The (110) face of Mg4Pt5Cu (space group P4/mmm, tetragonal) (thickness t = 8.3 Å) was studied in r2SCAN, where its surface formation energy equals 1.63 J/m².

The (110) surface of AgCu3 (space group P4/mmm) (5.7 Å film) was studied in LDA (remark: doubtful: it includes the strain energy of another functional's geometry), where its surface formation energy equals 1.90 J/m².

The (110) face of Y5Ru4Ni (space group P4/mmm, tetragonal) (thickness t = 4.8 Å) was studied in HISS (remark: doubtful: it includes the strain energy of another functional's geometry), where its surface formation energy equals 1.60 J/m².

The (311) face of L12 NbRh3 (thickness t = 7.0 Å) was studied in r2SCAN+rVV10, where its surface formation energy equals 3.29 J/m².